Calculated properties

Ca2VBr3Cl3 [P2/m] by DFT (PBE) -> volume 32.7 Å³/atom